DFT results

Calculations on Nd on Cu's site in BaCu2GeSe4 (P3121) with r2SCAN+rVV10 with HSE06 band edges (remark: further charges may be stable) yield an emission width at 300 K (hole capture at charge 0) of 0.28 eV.
With r2SCAN+rVV10 with HSE06 band edges, we obtain for N on Se's site in K3NbSe4 (Pnma) (site 4c at 0.19 0.25 0.76) (remark: further charges may be stable) an emission width at 300 K (electron capture at charge 0) of 0.34 eV.
With r2SCAN with HSE06 band edges, we obtain for P on In's site in InAl3P4 (P-43m) an emission width at 300 K (hole capture at charge +1) of 0.28 eV.
With r2SCAN with HSE06 band edges, we obtain for a dysprosium substitutional on zinc in Zn<sub>2</sub>Ti<sub>3</sub>O<sub>8</sub> (P4<sub>3</sub>32) (remark: further charges may be stable) an emission width at 300 K (hole capture at charge 0) of 0.61 eV.
Calculations on a potassium substitutional on barium in witherite (barium carbonate) with r2SCAN with HSE06 band edges (remark: further charges may be stable) yield an emission width at 300 K (electron capture at charge 0) of 0.68 eV.
Calculations on a missing nitrogen atom in alpha-triphosphorus pentanitride (C2/c) (crystallographic site 8f, atomic coordinates (0.13, 0.36, 0.19)) with r2SCAN with HSE06 band edges (remark: further charges may be stable) yield an emission width at 300 K (hole capture at charge -1) of 0.68 eV.
Calculations on a niobium substitutional on hafnium in RbHfF<sub>5</sub> (Cmce) with r2SCAN with HSE06 band edges yield an emission width at 300 K (hole capture at charge 0) of 0.76 eV.
Calculations on a chlorine substitutional on sulfur in GeAsS (Pnna) with r2SCAN+rVV10 with HSE06 band edges (remark: further charges may be stable) yield an emission width at 300 K (hole capture at charge -1) of 0.33 eV.
Calculations on an oxygen substitutional on tellurium in zinc telluride (P6<sub>3</sub>mc) (on the 2b lattice site, (x, y, z) = (1/3, 2/3, 0.84)) with r2SCAN+rVV10 with HSE06 band edges yield an emission width at 300 K (hole capture at charge -1) of 0.19 eV.
Calculations on a missing zinc atom in AgZn<sub>3</sub>GaS<sub>5</sub> (P1) (Wyckoff position 1a (0.01, 0.79, 0.41)) with r2SCAN with HSE06 band edges (remark: further charges may be stable) yield an emission width at 300 K (electron capture at charge -1) of 0.30 eV.
With r2SCAN with HSE06 band edges, we obtain for a magnesium substitutional on aluminum in ordered Ga<sub>0.5</sub>Al<sub>1.5</sub>O<sub>3</sub> (P-1) (Wyckoff site 2i, x = 0.32, y = 0.08, z = 0.68) (remark: further charges may be stable) an emission width at 300 K (electron capture at charge 0) of 0.74 eV.
Calculations on a missing sulfur atom in lapieite (CuNiSbS<sub>3</sub>) (Wyckoff position 4a (0.21, 0.13, 0.91)) with r2SCAN with HSE06 band edges (remark: further charges may be stable) yield an emission width at 300 K (electron capture at charge +1) of 0.40 eV.
Calculations on a chlorine substitutional on oxygen in Lu<sub>3</sub>AlO<sub>6</sub> (Cmc2<sub>1</sub>) (Wyckoff position 4a (0, 0.46, 0.71)) with r2SCAN with HSE06 band edges yield an emission width at 300 K (hole capture at charge 0) of 0.75 eV.
With r2SCAN+rVV10 with HSE06 band edges, we obtain for a selenium-on-germanium antisite defect in cristobalite-like germanium diselenide (I-42d) an emission width at 300 K (hole capture at charge -1) of 0.39 eV.
With r2SCAN with HSE06 band edges, we obtain for a missing sulfur atom in Cu<sub>2</sub>ZnSiSe<sub>2</sub>S<sub>2</sub> (C2) (remark: further charges may be stable) an emission width at 300 K (hole capture at charge -1) of 0.26 eV.
Calculations on As on S's site in Cs3AsS4 (Pnma) (site 8d at 0.17 0.59 0.96) with r2SCAN+rVV10 with HSE06 band edges yield an emission width at 300 K (hole capture at charge -1) of 0.39 eV.
Calculations on a missing hafnium atom in Ca<sub>2</sub>Hf<sub>7</sub>O<sub>16</sub> (R-3) (crystallographic site 18f, atomic coordinates (0.0, 0.37, 0.89)) with r2SCAN with HSE06 band edges yield an emission width at 300 K (electron capture at charge -3) of 0.72 eV.
With r2SCAN with HSE06 band edges, we obtain for a missing oxygen atom in PtIn<sub>6</sub>Ge<sub>2</sub>O<sub>9</sub> (Fm-3m) (site 4b, x/a = 0.5, y/b = 0.5, z/c = 0.5) (remark: further charges may be stable) an emission width at 300 K (hole capture at charge +1) of 0.42 eV.
With r2SCAN with HSE06 band edges, we obtain for La vacancy in La3AgO6 (P2/m) (site 2n at 0.39 0.5 0.23) (remark: further charges may be stable) an emission width at 300 K (electron capture at charge +1) of 0.57 eV.
Calculations on a fluorine substitutional on selenium in GeAsSe (Pnna) with r2SCAN+rVV10 with HSE06 band edges yield an emission width at 300 K (hole capture at charge 0) of 0.43 eV.
With r2SCAN with HSE06 band edges, we obtain for a missing boron atom in ScIn(BO<sub>3</sub>)<sub>2</sub> (R-3) an emission width at 300 K (hole capture at charge -3) of 0.59 eV.
Calculations on nitrogen in an interstitial position in monoclinic hafnia (P2<sub>1</sub>/c) with r2SCAN with HSE06 band edges (remark: further charges may be stable) yield an emission width at 300 K (electron capture at charge 0) of 0.77 eV.
With r2SCAN with HSE06 band edges, we obtain for Ag vacancy in BaAg2O2 (I41/amd) an emission width at 300 K (electron capture at charge 0) of 0.39 eV.
Calculations on a tellurium-on-cadmium antisite defect in ordered Mg<sub>0.75</sub>Cd<sub>0.25</sub>Te (P-4m2) with r2SCAN+rVV10 with HSE06 band edges yield an emission width at 300 K (hole capture at charge -1) of 0.51 eV.